Calculated properties

- Ti2CSb in P63/mmc: DFT-r2SCAN density of states at the Fermi level with spin-orbit coupling 0.65 per eV per atom
- W2V3Si3 in #72: DFT-r2SCAN density of states at the Fermi level with spin-orbit coupling 0.65 per eV per atom, spin-orbit-corrected cohesive energy E_coh 5.85 eV per atom